Calculated properties

NbMoN2 (#164) by PW91 → average DOS within approximately ±0.2 eV of the Fermi level 0.387 states/eV per atom, ⟨v_F⟩ 6.107 10⁵ m/s
IrRh (#123), -2.25% (001) biaxial strain by r2SCAN → average DOS within approximately ±0.2 eV of the Fermi level 1.044 states/eV per atom, ⟨v_F⟩ 6.429 10⁵ m/s, E_strain 28.40 meV/atom, ⟨σ_∥⟩ (tension positive) -14.75 GPa